Computed values

r²SCAN+rVV10 predicts that an individual indium atom on otherwise adsorbate-free silicon (100) with rows of buckled dimers forming a p(2×2) structure (remark: may depend on the cell and k-mesh) has a shortest distance to an Si atom at the most stable adsorption site of 2.76 Å, a height above the topmost atom of the clean surface at the most stable adsorption site of 1.45 Å, a Bader charge in the most favourable adsorption site of 0.43 e and an adatom spin moment magnitude (Hirshfeld) at the preferred adsorption site of 0.00 μB.
r²SCAN+rVV10 predicts that one C atom adsorbed on bare NiSi(010) (Pnma, b < a and b < c) (remark: the thin slab distorts; the surface is metastable, as it has a lower form) has a shortest distance to an Si atom at the most stable adsorption site of 1.80 Å, a height above the topmost atom of the clean surface at the most stable adsorption site of 0.50 Å, a Bader charge in the most favourable adsorption site of -2.02 e and an adatom spin moment magnitude (Hirshfeld) at the preferred adsorption site of 0.00 μB.